First-principles data

compound  space group  case  method  remark  length of the most stretched C–N bond at 8.8% tensile strain [Å]
aluminium nitride  No. 186  ordered alloy with carbon at a site fraction x = 1/8 on the aluminum sublattice, wurtzite-type, uncharged Al7CN8 cell in space group P3m1, [0001] tensile loading with all other stresses relaxed to zero  r2SCAN meta-GGA  run without spin, though a magnetic state lies lower at the highest stress; past the peak, where the crystal may have given way  2.441